{"formula": "clean Ge(111)-2×2 with adatoms", "case": "neutral B atom on Ge's site, 1.66 nm² cell", "xc": "rev-vdW-DF2//r2SCAN+rVV10", "remark": "r2SCAN+rVV10 missed its lab check", "segregation energy from the sixth atomic layer to an adatom's place (negative if favourable) [eV]": 1.38, "segregation energy from the sixth atomic layer to the top atomic layer (a site that bears an adatom) (negative if favourable) [eV]": 1.09, "segregation energy from the sixth atomic layer to the top atomic layer (a threefold site) (negative if favourable) [eV]": 0.62, "segregation energy from the sixth atomic layer to the second atomic layer, negative if favourable [eV]": -0.03, "total-energy difference E_3rd layer − E_6th layer [eV]": -0.14}
{"formula": "V,N-codoped polar orthorhombic Hf0.5Zr0.5O2 (Pca2₁) with V on 12.5% of cation sites and N on 6.25% of anion sites", "case": "zero stress, one Hf14Zr14V4O60N4 special quasirandom structure (SQS)", "xc": "DFT-PBEsol", "remark": "not checked against measurements; uncertain, as one strain is very soft", "isotropic aggregate bulk modulus, (KV + KR)/2 [GPa]": 168, "isotropic aggregate shear modulus, (GV + GR)/2 [GPa]": 75}
{"formula": "silanol-terminated SiO2(101) in the α-cristobalite structure, αOH = 4.9 OH/nm² (single silanols only)", "case": "reaction O-SiMe3* + Al2Me6 → O-Al2Me5* + SiMe4 (inhibitor's displacement; following O-H* + SiMe3(NMe2) → O-SiMe3* + HNMe2; the grafted Si is bonded to one O of the surface), in-plane supercell area 1.63 nm²", "xc": "RPBE//r2SCAN+rVV10", "remark": "not checked against measurements; a higher saddle may lie on the way", "forward reaction barrier from the adsorbed state [eV]": 2.63, "transition-state energy relative to the separated reactants [eV]": 3.05, "reverse barrier from the adsorbed products [eV]": 2.93, "maximum uphill energy along the full pathway through desorption, from any state to any later one [eV]": 3.05}
{"formula": "Si3H8(a) + F(a) → SiH3SiH2SiH2(a) + HF(a) on TaSi2(10-12) (Si-terminated)", "xc": "harmonic transition-state theory on r2SCAN+rVV10//rev-vdW-DF2", "remark": "the same calculation in rev-vdW-DF2 missed its lab check on barriers; a lower path, on which other bonds change too, may exist; only an estimate, as no saddle converged", "log₁₀(k1/s⁻¹), forward step, per site with θ = 1 for each adsorbed reactant, T = 200 °C": -7.3, "log₁₀(k1/s⁻¹), forward step, per site with θ = 1 for each adsorbed reactant, T = 300 °C": -3.6, "log₁₀(k1/s⁻¹), forward step, per site with θ = 1 for each adsorbed reactant, T = 400 °C": -1.0, "log10 of the reverse rate constant in s⁻¹ at 300 °C, per site at unit coverages": -1.0}